First-principles data

Mg<sub>3</sub>Cd<sub>3</sub>HfO<sub>8</sub> (No. 12) by WC (remark: doubtful: it includes the strain energy of another functional's geometry) => energy of mixing from Mg6HfO8 and Cd6HfO8 in the Fm-3m structure 58.68 meV/atom